{"formula": "VWGeSi3", "sg": "P4mm", "xc": "DFT (PBEsol)", "heat of formation [eV per atom]": -0.39}
{"formula": "Sc6IrAs2", "sg": "P-62m", "xc": "HSE06 hybrid DFT", "remark": "doubtful: it includes the strain energy of another functional's geometry", "heat of formation [eV per atom]": -1.03}
{"formula": "Ti2Ni2GaBi", "sg": "I-42d", "xc": "HSE06 hybrid DFT", "heat of formation [eV per atom]": -0.49}
{"formula": "Rh3Sn4", "sg": "C2/m", "xc": "SevenNet-l3i5 (machine-learned potential)", "heat of formation [eV per atom]": -0.49}
{"formula": "Cu2NiSiO5", "sg": "C2/m", "xc": "r2SCAN meta-GGA", "heat of formation [eV per atom]": -1.56}
{"formula": "ZrIrP", "sg": "Pnma", "xc": "r2SCAN+SOC", "remark": "doubtful: it includes the strain energy of another functional's geometry", "heat of formation [eV per atom]": -1.25}
{"formula": "Cs2HOCl", "sg": "P2_1/m", "xc": "MACE-MPA-0 (machine-learned potential)", "heat of formation [eV per atom]": -1.68}
{"formula": "Sc2AlN", "sg": "P6_3/mmc", "xc": "DFT (PBEsol)", "heat of formation [eV per atom]": -1.22}
{"formula": "SnSi3C", "sg": "R3m", "xc": "r2SCAN+SOC", "remark": "doubtful: it includes the strain energy of another functional's geometry", "heat of formation [eV per atom]": 0.46}
{"formula": "NaLi2LaP2", "sg": "P-3m1", "xc": "optB86b-vdW", "remark": "doubtful: it includes the strain energy of another functional's geometry", "heat of formation [eV per atom]": -0.98}
{"formula": "ordered MgGa0.5Al0.5InO4", "sg": "Cm", "xc": "MACE-MPA-0 (machine-learned potential)", "heat of formation [eV per atom]": -2.30}
{"formula": "TaNb2Mo3", "sg": "P4/mmm", "xc": "HSE06 hybrid DFT", "remark": "doubtful: it includes the strain energy of another functional's geometry", "heat of formation [eV per atom]": -0.16}
{"formula": "KZnP", "sg": "P63/mmc", "xc": "r2SCAN meta-GGA", "heat of formation [eV per atom]": -0.59}
{"formula": "Co2Te2ClBr", "sg": "Pmm2", "xc": "DFT-LDA", "remark": "doubtful: it includes the strain energy of another functional's geometry", "heat of formation [eV per atom]": -0.46}
{"formula": "SnPb7S2Se2Te4", "sg": "I4mm", "xc": "DFT-LDA", "remark": "doubtful: it includes the strain energy of another functional's geometry", "heat of formation [eV per atom]": -0.47}
{"formula": "MnFe3Pt2Al6", "sg": "I4mm", "xc": "PET-OMat-S (machine-learned potential)", "heat of formation [eV per atom]": -0.55}